First-principles data

Crystal  Symmetry  Functional  Result
CaIrGe3  I4mm  r2SCAN meta-GGA  mean Bader charge (Ca) 1.44 e; mean Bader charge (Ir) -1.27 e; mean Bader charge (Ge) -0.06 e
Ba2SnP2  P2_1/c  r2SCAN+rVV10  elastic constant (C46) -7.6 GPa
MnSnO3  C2/c  r2SCAN+U  magnetic moment 0.00 μB/atom
Ca2ScRh4Sb3  P-4m2  r2SCAN meta-GGA  quadrupole coupling size (Sc) 12.3 MHz; highest NQR line (Sc) 2.64 MHz
Ba2Pt3AgSn4  P-4m2  r2SCAN meta-GGA  states at Fermi level with spin-orbit coupling 0.48 per eV per atom
Sr3AcMn2O8  Amm2  r2SCAN+U  states at Fermi level with spin-orbit coupling 0.05 per eV per atom
Ca2Ge(PO4)2·2H2O  P-1  r2SCAN shifted to the HSE06 gap  refractive index at long wavelengths 1.75; electronic permittivity 3.05; refractive index at 589 nm 1.77; birefringence at long wavelengths 0.035; birefringence at 589 nm 0.037; Abbe number 42
Hf2TiNi4Si4  Immm  r2SCAN meta-GGA  mean Bader charge (Hf) 1.68 e; mean Bader charge (Ti) 1.36 e; mean Bader charge (Ni) -0.66 e; mean Bader charge (Si) -0.52 e
CuAs2Te  C2/m  r2SCAN meta-GGA  theoretical band gap with spin-orbit coupling 0.00 eV
La3Ir8Sn  R3m  r2SCAN meta-GGA  interband ε2 (3 eV) 16; interband ε2 (5 eV) 10
HgCo(SCN)4  I-4  r2SCAN meta-GGA  bulk over shear modulus 2.04; longitudinal sound speed 2.26 km/s; transverse sound speed 1.23 km/s; mean sound speed 1.37 km/s; Debye temperature 150 K; minimum lattice thermal conductivity 0.35 W/(m K)
V3MoCr2  P4/mmm  r2SCAN meta-GGA  mean interband ε2 from 800 to 2500 nm 37